Compound, Space group, Case, Theory, Remark, Result
CuLuSi, P63/mmc, -, r2SCAN, -, net spin moment 0.0 Bohr magnetons per atom
Ba2Sb2O7, Imma, -, r2SCAN+rVV10, -, ΔEf -2.3 eV per atom
WScSi, Pnma, H_{i}, r2SCAN, -, interstitial hydrogen binding energy 0.74 eV; effective volume of one added hydrogen atom 0.7 Å³; change in total magnetic moment of the cell on adding one H atom 0.00 Bohr magnetons
GaNdSb2, I-42d, -, HSE06, 4f moments left out, net spin moment 0.0 Bohr magnetons per atom
(010) CrCuTeO6 surface, Pc, -, r2SCAN+U, -, ionization energy 6.9 eV
PrEu, P-6m2, (10-11) surface, RPBE, -, energy of hydrogen adsorption with the revised Perdew–Burke–Ernzerhof (RPBE) functional -0.76 eV
Mn2Y2O7, Fd-3m, V_{O}[0], r2SCAN, -, change in total cell magnetization due to one vacancy 2 Bohr magnetons
RuIn15Ga16Sb32, C2, -, r2SCAN+rVV10, -, V/N 31 Å^3/atom
LiCo2Ge, Fm-3m, -, r2SCAN, -, ΔEf -0.1 eV per atom
Ag2GeTeS2, Imm2, V_{Ag}[0], r2SCAN+rVV10, -, change in total cell magnetization due to one vacancy 0.00 Bohr magnetons
Sc3NiC4, Immm, -, r2SCAN, -, ΔEf -0.5 eV per atom
NiPb2LiO6, P1, V_{O}[0], r2SCAN, -, change in total cell magnetization due to one vacancy 0.03 Bohr magnetons